Calculated properties

crystal  symmetry  case  method  result
RbAuO2  Cmcm  (100) surface, 4.7 Å film  PBE  valence band maximum below the vacuum level 3.15 eV
Ta3Nb  Fm-3m  neutral Ta vacancy (next to 8 Ta), 32-atom supercell  r2SCAN+rVV10  mean density of states in a window of roughly ±0.4 eV centred on E_F 1.168 states/eV per atom
perovskite KNiF3  -  Tl substitutional on K, on 1 of 6 sublattice sites  PBEsol  substitution energy 2.48 eV
Ag5Cu2Al5  P3m1  -  PBE  lattice parameter along the a axis 2.882 Å; length of lattice vector c 27.06 Å